Calculated properties

optB88-vdW//rev-vdW-DF2 predicts that Al(N(CH3)2)(C2H5)2* → Al(C2H5)2* + N(CH3)2* over the Al/Sc-terminated Al3Sc (111) surface (remark: the same calculation in rev-vdW-DF2 missed its lab check) has an activation barrier from the adsorbed reactant of 0.66 eV and an energy of the transition state relative to the gas-phase reactant of -1.28 eV. r²SCAN predicts that H at the coincidence interface of Rh(111) with N-terminated wurtzite AlN(000-1) (one solute atom per 0.75 nm², matched at 4:3 surface cells, rotated by 30°, AlN strained by -0.1% and -0.1%) (remark: not checked against measurements; an idealized interface, with no sites tried inside the AlN) has a free-surface segregation energy from an interstitial site in bulk Rh (negative if bound) (solute on the Rh fracture surface) of -0.86 eV. r²SCAN predicts that CsCl-type IrAl(110) roughened by a half-monolayer strip of its own atoms between two straight steps (step edges separated by terraces of approximately 12.7 Å, cell area in the surface plane 76 Å²) (remark: not checked against measurements) has a fraction of reflected electrons that keep their in-plane wavevector of 0.76 and a fraction of electrons reflected into another band of 0.07. a collision-limit estimate on ωB97M-V//PBE0-D3(BJ) gives the gas-phase reaction IrCp(CO)(PH3) → IrCp(PH3) + CO (remark: not checked against measurements; a species has a lower, rearranged form) a log10 of an upper bound on the high-pressure rate constant in s⁻¹ (200 °C) of -11.9, a log10 of an upper bound on the high-pressure rate constant in s⁻¹ (300 °C) of -6.6 and a log10 of an upper bound on the high-pressure rate constant in s⁻¹ (400 °C) of -2.9. rev-vdW-DF2 gives the reaction cyclo[CCHCHCHCH]* → CHCHCHCHC* on W(110) (remark: this method missed its lab check) an activation barrier from the adsorbed reactant of 0.41 eV. PBEsol on rescaled r2SCAN geometries (VASP) predicts that Zr substituting for Ga at an intrinsic stacking fault (ISF) on (111) in cubic gallium arsenide (GaAs) (F-43m) (charge state +1, relative to its bulk site on the lower-energy side of the polar fault) (remark: not checked against measurements; uncertain by about 0.005 eV from the potential step across the fault) has a site energy (0.4 Å from the fault's middle towards the cation face, in hexagonal stacking) of -0.177 eV and a site energy (2.9 Å from the fault's middle towards the anion face, in hexagonal stacking) of -0.109 eV. PBE0-D3(BJ)//ωB97X-D3(BJ) predicts that the gas-phase ion-pair formation e⁻ + SiF4(NMe3) → SiF4⁻ + NMe3⁺ + e⁻ (remark: not checked against measurements) has a thermochemical threshold energy at 0 K of 8.27 eV. transition-state theory with Eckart tunneling on PBE0-D3(BJ)//ωB97X-D3(BJ) predicts that the vapor-phase conversion of WF6 and Al(CH3)3 into W(CH3)F5 and Al(CH3)2F by exchange of ligands (remark: not checked against measurements) has a log10 of the rate constant in cm³ molecule⁻¹ s⁻¹ (100 °C, high-pressure limit) of -18.0, a log10 of the rate constant in cm³ molecule⁻¹ s⁻¹ (200 °C, high-pressure limit) of -17.3, a log10 of the rate constant in cm³ molecule⁻¹ s⁻¹ (300 °C, high-pressure limit) of -16.8 and a log10 of the rate constant in cm³ molecule⁻¹ s⁻¹ (400 °C, high-pressure limit) of -16.5. r2SCAN-D4//ωB97X-D3(BJ) gives the dissociative attachment process e + V(O)H2 → O⁻ + VH2 in the gas phase (remark: not checked against measurements) a thermochemical threshold energy at 0 K of 5.15 eV. r2SCAN+rVV10 gives the band of the O-H stretch of OH bonded to two Al (the higher in wavenumber of 2 such; 2 modes per cell) at the reacting site before the step O-H* + Hf(OMe)4 → O-Hf(OMe)3* + MeOH on hydroxyl-terminated α-Al2O3(0001) (15.3 μ-OH/nm²) (simulation cell of 1.4 nm²) (remark: such values missed their lab check in r2SCAN+rVV10) a harmonic wavenumber (intensity-weighted mean) of 3864 cm-1, an anharmonic wavenumber (Morse estimate) of 3678 cm-1 and a harmonic wavenumber with D in place of H of 2813 cm-1. harmonic transition-state theory on rev-vdW-DF2 predicts that the reaction CCCC* → CCC* + C* on Si-terminated Mo3Si(110) (remark: this method missed its lab check on barriers) has a log10 of the forward rate constant in s⁻¹ (200 °C) of -6.4, a log10 of the forward rate constant in s⁻¹ (300 °C) of -2.9, a log10 of the forward rate constant in s⁻¹ (400 °C) of -0.4 and a log10 of the backward rate constant in s⁻¹ (300 °C, per site at unit coverages) of 5.6. r2SCAN+rVV10 gives the etch step (*Ge)2(*GeCl)SiCl + HCl(g) → (*Ge)2SiCl2 + *GeHCl (HCl breaking the Si-Ge dimer bond) on (2×1)-reconstructed Si0.5Ge0.5(100) surface with each dimer atom terminated by one chlorine atom (at the Si atom initially bonded to one Cl (2.04 Å) and three Ge (2.38, 2.39, 2.46 Å), 2.46 Å bond cleaved, 1.22 nm² surface cell) (remark: one random arrangement of the alloy) a Si-Cl distance at the transition state (a bond that the reaction forms) of 2.31 Å, a Ge-H distance at the transition state (a bond that the reaction forms) of 1.97 Å, a Cl-H distance at the transition state (a bond that the reaction breaks) of 1.42 Å, a Si-Ge distance at the transition state (a bond that the reaction breaks) of 2.98 Å and a lower bound on the transition state's imaginary frequency of 778 cm-1. ωB97M-V//ωB97X-D3(BJ) predicts that the gas-phase formation of Al(CH3O)(CH3)2 and H2 from AlH(CH3)2 and CH3OH by protonolysis (remark: this method missed its lab check on activation energies) has an activation enthalpy at 298 K (from separated reactants, singlet path) of -34.4 kJ/mol. LAK + a wind-force scattering model predicts that the jump of one host Au atom into a neighboring Au vacancy in AuAl (P21/m) (2.93 Å jump with fractional vector -0.38, -0.5, -0.01, from the 2e Au site whose nearest neighbor is Al at 2.59 Å to an equivalent one, cell with β = 92°) (remark: the same calculation in r2SCAN missed its lab check) has an electron-wind coefficient K, the wind's effective charge times the resistivity (negative if pushed along the electron flow) (current along the jump) of -204 μΩ cm. PBEsol ΔSCF on r2SCAN+rVV10 geometries predicts that a C atom (in a molecule with no bond to the surface; bonded to 2 H, C and S) of intact adsorbed BuSH on (101) surface of α-cristobalite SiO2 with a single-silanol density of 4.9 nm⁻² (at a coverage of 0.61/nm²) (remark: not checked against measurements) has a core-level C 1s binding-energy shift (relative to C bonded to 2 H, C and S in gaseous BuSH) of -0.34 eV. B2GP-PLYP-D3(BJ)//ωB97X-D3(BJ) gives dissociative electron ionisation of an isolated TiFCl molecule into TiCl⁺, atomic fluorine and 2 outgoing electrons (remark: not checked against measurements) a thermochemical threshold energy at 0 K of 13.38 eV. PBE0-D3(BJ) predicts that gaseous Rh(acac)(cod) (acac: acetylacetonate, cod: 1,5-cyclooctadiene) has a Rh-O distance (centre to ligand) of 2.04 Å, a shortest Rh-C distance (centre to ligand) of 2.087 Å, a longest Rh-C distance (centre to ligand) of 2.103 Å, an intrinsic atomic orbital charge on the central Rh of 0.67 e and a Bader charge on the central Rh of 0.69 e. HISS gives Ca on Hf's site in monoclinic HfO2 (P21/c) (net spin 1 μB at charge -1 and 0 μB at charge -2) (remark: one charge is never the lowest (negative U); from an extrapolated curve; such values missed their lab check) a relaxation energy (charge -1, from the geometry of charge -2) of 1.41 eV and a Huang Rhys factor (charge -1, from the geometry of charge -2) of 41. harmonic transition-state theory on r2SCAN+rVV10//rev-vdW-DF2 predicts that the reaction NiCp2* → Ni(Cp)* + (Cp)* on Ni-terminated δ-Ni2Si(100) (axes b < a < c) (remark: the same calculation in rev-vdW-DF2 missed its lab check on barriers; DFT didn't follow the whole path; the saddle is mainly another motion than the bond's breaking) has a log10 of the forward rate constant in s⁻¹ (200 °C) of 6.3, a log10 of the forward rate constant in s⁻¹ (300 °C) of 7.5, a log10 of the forward rate constant in s⁻¹ (400 °C) of 8.3, a log10 of the backward rate constant in s⁻¹ (300 °C, per site at unit coverages) of -14.6 and a log10 of the reaction probability per collision from the gas (300 °C) of 0.0. RPBE ΔSCF on r2SCAN+rVV10 geometries gives a surface Al atom (bonded to 6 Ru and 3 Al, and to Cl of the adsorbate; level with the adsorbate-free surface's top heavy atom) beside reacted SiHCl3 (split into Cl2Si (on Ru), H (on Ru) and Cl (on Al and Ru)) on bare RuAl(110) surface (at a coverage of 1.00/nm²) (remark: its lab check passed, but had no case like this; other products may be lower) a core-level Al 2p3/2 binding-energy shift (relative to the substrate's own line) of 0.63 eV. CCSD(T)//ωB97X-D3(BJ) predicts that the gas-phase dissociative electron attachment e⁻ + YH(OMe)2 → YH(OMe) + OCH3⁻ (remark: not checked against measurements) has a thermochemical threshold energy at 0 K of 3.50 eV. r2SCAN+rVV10 predicts that the etch step (*Ge)SiF3 + HF(g) → *GeH + SiF4(g) (HF breaking the last Si-Ge back bond; once the site has reacted with 2 F2; Ge in place of two of the site's Si neighbours) on mono-F-terminated Si(100)-(2×1) (one F bonded to each dimer atom) (cell area 1.18 nm²) (remark: not checked against measurements) has an adsorption energy before reaction (negative if bound) of -0.35 eV. r2SCAN+rVV10 gives the reaction Si-O + HF → Si-F + H-O of one molecule with one Si-O bond in Hf2Si2O5N2 (amorphous) (at one 1.64 Å bond picked for a low transition state and for a low product, with the attacked Si bonded to 3 O and 1 N, and the leaving O to 1 Si and 2 Hf at angles of 90° and 138° to the bond, with the molecule beside it, before it reacts) (remark: a learned potential made the glass) a Bader charge of the attacked Si of 3.18 e, a Bader charge of the leaving O of -1.53 e, a Bader charge of the molecule's F of -0.82 e and a Bader charge of the transferred H of 0.75 e. optB88-vdW//rev-vdW-DF2 gives the MoCl adsorbate on a tetragonal MoSi2(112) slab with Si termination and a pre-existing Si adlayer of 7.3 atoms/nm² (A = 1.24 nm²) (remark: the same calculation in rev-vdW-DF2 missed its lab check on clean surfaces; the surface itself rearranges; the layer rearranges into a higher form than its reference, and a lower one may exist; the search may have missed a lower arrangement of the layer) a formation energy (against Mo(s), HCl(g) and H2(g)) of -1.47 eV and a change in adsorption energy from the clean surface (positive if weaker) of 0.01 eV.